DFT results

formula & space group & case & method & remark & result \\
\hline
MgZnO₂ & P3m1, No. 156 & - & SevenNet-0 (machine-learned potential) & - & formation energy -2.1 eV/atom \\
Sn₃Pb₃Si₂ & P3m1, No. 156 & [11̄00] axis strained by +2%, remaining dimensions unchanged & PW91 & doubtful: it includes the strain energy of another functional's geometry & energy relative to the unstrained cell 3.995 meV/atom \\